- pristine p(2×2)-reconstructed Ge(100) with buckled dimers, surface Ge atom (bonded to 3 Ge, and to Al of the adsorbate; 0.3 Å below the adsorbate-free surface's top heavy atom; one of 2 alike) beside the adsorbed product of the step AlMe2* → AlMe* + Me* (earlier: AlMe3 monomer dissociates at its bond to Me), coverage 0.78 × 10¹⁴ cm⁻²: PBEsol ΔSCF on r²SCAN+rVV10 geometries (remark: its lab check passed, but had no case like this; a 3p hole stands in for the 3d one; the product may have lower forms) Ge 3d5/2 BE (vs. E_vac of the adsorbate-free surface, one-point calibration to experiment) 33.53 eV, Ge 3d5/2 binding energy shift relative to the substrate peak -0.30 eV